First-principles data

Q: What does r2SCAN meta-GGA give for MgZr16As15 (magnesium zirconium arsenide) (Im-3m)?
A: The bulk modulus is 120 GPa.

Q: What does r2SCAN meta-GGA give for Ti4Zn3Ga intermetallic (Pmmm)?
A: The bulk modulus is 117 GPa.

Q: What does r²SCAN+rVV10 give for Mn2TaSe6 (manganese tantalum selenide) (R-3)?
A: The bulk modulus is 37 GPa.

Task: estimate the DFT-LDA result for Ca2Pd2Si (calcium palladium silicide) (Fdd2).
Answer: bulk modulus 75 GPa

Task: estimate the r2SCAN meta-GGA result for Sc4ZrN4 (scandium zirconium nitride) (I4/m).
Answer: bulk modulus 177 GPa

Q: What does r²SCAN+U give for InWO4 (indium tungsten oxide) (Cmmm)?
A: The bulk modulus is 214 GPa.

Task: estimate the r²SCAN+rVV10 result for Sc8N5 (scandium nitride) (R-3m).
Answer: bulk modulus 126 GPa

Task: estimate the r2SCAN meta-GGA result for HfZr2Ir intermetallic (I-42m).
Answer: bulk modulus 131 GPa

Task: estimate the r2SCAN meta-GGA result for ordered Ta2.5Nb2.5Mo (C2/m).
Answer: bulk modulus 200 GPa

Q: What does r²SCAN+rVV10 give for cubic PtBi2?
A: The bulk modulus is 98 GPa.

Q: What does r2SCAN meta-GGA give for Sc4O (Cmce)?
A: The bulk modulus is 80 GPa.

Task: estimate the r2SCAN meta-GGA result for TaIr3Al2 intermetallic (P4/mmm).
Answer: bulk modulus 270 GPa